Computed values

1. WZ AlAs, Ge-on-As substitution: r2SCAN, against HSE06's band edges Ge acceptor level above the valence band maximum 0.26 eV, energy separation between the deepest defect level and the nearest band edge 0.26 eV